Calculated properties

[PBE+D3(BJ)] CdS (#187): energy relative to the wurtzite structure = 268.8 meV/atom
[PET-MAD-S 1.6 (machine-learned potential)] GaN (#194): energy relative to the wurtzite structure = 618.0 meV/atom